Calculated properties

When the removal of one surface atom as SiF3(g) on H-passivated Si(110) slab, one H per top Si atom, with 3.2 HF per square nanometre adsorbed on it (1.25 nm² supercell) is calculated with r2SCAN+rVV10 (remark: not checked against measurements; a rebuilt layer, which a real surface needn't reach; an upper bound), the removal energy (at the easiest site found, with any ligands taken from the surface) is 3.02 eV.